compound, case, method, result
the fourth intermediate in the aqueous cleavage of the Si-N bond of SiF3-N(SiH3)2 (a cluster model of silicon nitride) by water (helped by H2PO4⁻), "3 further explicit waters, etchant at 1 mol/L, associative path; at this point: adduct", B3LYP-D4/C-PCM, Si–N distance to the leaving group 2.013 angstrom; Si-O bond length (entering group) 1.633 angstrom; new bond–leaving group bond angle 92 deg
sixth transition state in the aqueous cleavage of the Si-N bond of Si(NH2)F2-NHSiH3 (a cluster model of silicon nitride) by water (helped by H3PO4), "3 further explicit waters, etchant at 1 mol/L, associative path; at this point: Si-O forms", B3LYP-D4/C-PCM, Si–N distance to the leaving group 1.903 angstrom; abs(ν_imag) 87 1/cm; length of the partially formed Si-O bond 2.865 angstrom; angle between the incoming and leaving groups at the reaction center 89 deg